With r2SCAN, we obtain for La₂ZrO₅ (Pnma, no. 62) a shear modulus of 53 GPa and an E of 139 GPa.
Calculations on Cu(NH₃)₂(C₂N₃)₂ (P2₁/c, no. 14) with r²SCAN+rVV10 yield a shear modulus of 8 GPa and an E of 20 GPa.
Calculations on AgAsSe (Pnma, no. 62) with r2SCAN yield a shear modulus of 11 GPa and an E of 30 GPa.
With r2SCAN, we obtain for Sc₅WRu₆ (Cmmm, no. 65) a shear modulus of 85 GPa and an E of 220 GPa.
With r2SCAN, we obtain for MoNiB2 (Pnma) a shear modulus of 161 GPa and an E of 405 GPa.
With r2SCAN, we obtain for Ta₃GaSi (Pmc2₁, no. 26) a shear modulus of 130 GPa and an E of 324 GPa.
Calculations on Ge₅S₆ (R3̄m, no. 166) with r²SCAN+D4 yield a shear modulus of 18 GPa and an E of 44 GPa.
Calculations on Zr₃RuO (Pnma, no. 62) with r2SCAN yield a shear modulus of 74 GPa and an E of 193 GPa.
Calculations on SnSbTe₃ (P2₁/m, no. 11) with r²SCAN+rVV10 yield a shear modulus of 11 GPa and an E of 29 GPa.
With r2SCAN, we obtain for MgBe₃Te₄ (P4̄3m, no. 215) a shear modulus of 29 GPa and an E of 73 GPa.
With r2SCAN, we obtain for Γ phase (Fe₄Zn₉) a shear modulus of 53 GPa and an E of 137 GPa.
Calculations on Th₄SbTe₃ (P4/mmm, no. 123) with r²SCAN+rVV10 yield a shear modulus of 56 GPa and an E of 138 GPa.